{"compound": "clean NiAl(110) vs. a-SiO₂ with 4.1 OH/nm²", "system": "initial uptake of HfCl4 with no inhibitor, precursor at 10 Pa", "method": "transition-state theory on optB88-vdW//r2SCAN+rVV10 (no better than guessing on published processes)", "remark": "r2SCAN+rVV10 missed its lab check on sticking probabilities; first steps on ideal surfaces, not a film's selectivity; one patch of a glass that a learned potential made; the limits are for a further step that takes 1 s or no time; the slab has a lower form; this approach missed its lab check on selectivity; uptake on NiAl(110) may be too high", "lower limit of log10 of the uptake rate on NiAl(110) over that on SiO2 (150 °C)": -5.5, "lower limit of log10 of the uptake rate on NiAl(110) over that on SiO2 (250 °C)": -7.6, "lower limit of log10 of the uptake rate on NiAl(110) over that on SiO2 (350 °C)": -8.9, "upper limit of log10 of the uptake rate on NiAl(110) over that on SiO2 (150 °C)": 0.0, "upper limit of log10 of the uptake rate on NiAl(110) over that on SiO2 (250 °C)": 0.0, "upper limit of log10 of the uptake rate on NiAl(110) over that on SiO2 (350 °C)": 0.1}